{"compound": "tetragonal cesium gold manganese bromide Cs2AuMnBr6", "space_group": "I4/mmm", "system": "Cs_i⁰, 30-atom cell", "method": "r2SCAN+rVV10", "total magnetization of the cell [Bohr magnetons]": 13, "largest atomic spin magnetic moment [Bohr magnetons]": 4.233}
{"compound": "rhombohedral molybdenum nickel silicide MoNi2Si3", "space_group": "R3m", "system": "W_Mo, 1 in 4", "method": "r2SCAN+SOC", "near-Fermi-level density of states (DOS, window half-width ≈ 0.4 eV) [states/eV per atom]": 0.395}
{"compound": "trigonal hafnium zirconium carbide HfZrC", "space_group": "P3m1", "method": "SevenNet-l3i5 (machine-learned potential)", "lowest optical phonon frequency at Γ (imaginary shown as negative) [1/cm]": 131.8}
{"compound": "Ba2Pb2HfZr3O12", "space_group": "P-4m2", "method": "HSE06", "volume [A^3/atom]": 14}
{"compound": "hexagonal intermetallic AuAl", "space_group": "P-6m2", "system": "Sn_Al, 1 in 12", "method": "PBEsol+D3(BJ)", "near-Fermi-level density of states (DOS, window half-width ≈ 0.4 eV) [states/eV per atom]": 0.283}
{"compound": "orthorhombic intermetallic PdPt4Ag3", "space_group": "Amm2", "method": "HSE06", "remark": "doubtful: it includes the strain energy of another functional's geometry", "energy of mixing ΔE_mix (reference states: Pt5Ag3 and Pd5Ag3, both in space group Amm2) [meV atom⁻¹]": -5.646}
{"compound": "orthorhombic calcium lanthanum silicide CaLaSi2", "space_group": "Cmcm", "method": "MACE-MPA-0 (machine-learned potential)", "volume [A^3/atom]": 25}
{"compound": "tetragonal intermetallic Hf8Al", "space_group": "I4/mmm", "method": "LDA", "near-Fermi-level density of states (DOS, window half-width ≈ 0.2 eV) [states/eV per atom]": 0.957}
{"compound": "rhombohedral zirconium carbide Zr3C2", "space_group": "R-3m", "system": "H_i⁰, 35-atom cell, C-rich", "method": "AM05", "remark": "doubtful: it includes the strain energy of another functional's geometry", "E_f [eV]": -0.8}
{"compound": "tetragonal YMn2GeSi", "space_group": "I4mm", "method": "r²SCAN", "computed E_gap [eV]": 0.0}
{"compound": "monoclinic lanthanum silver oxide La3AgO6", "space_group": "P2/m", "method": "r2SCAN+D3(BJ)-ATM", "remark": "doubtful", "electron effective mass [mₑ]": 1.49}
{"compound": "hexagonal copper germanide CuGe", "space_group": "P63/mmc", "system": "Cu_Ge⁰, 32-atom cell, Ge-rich", "method": "LDA", "remark": "doubtful: it includes the strain energy of another functional's geometry", "E_f [eV]": 0.8}
{"compound": "monoclinic barium strontium platinum boride Ba2SrPt7B2", "space_group": "C2/m", "system": "B_i⁰, 36-atom cell", "method": "r²SCAN", "largest displacement magnitude among host-lattice atoms [angstrom]": 0.535}
{"compound": "Mn2Zr2CGe2", "space_group": "I4/mmm", "system": "(100) surface, 5.7 Å film", "method": "PBEsol", "net magnetic moment μ [Bohr magnetons per atom]": 0.4}
{"compound": "Co3GaAl2", "space_group": "P4/mmm", "method": "HSE06", "near-Fermi-level density of states (DOS, window half-width ≈ 0.4 eV) [states/eV per atom]": 0.287}
{"compound": "orthorhombic ordered Ta0.6Nb0.4C", "space_group": "Immm", "system": "(010) slab, 4.4 Å film", "method": "r²SCAN", "surface energy γ [J m-2]": 1.8}